First-principles data

MgZn2Te3 (Cmc21); r2SCAN; formation enthalpy: -0.71 eV per atom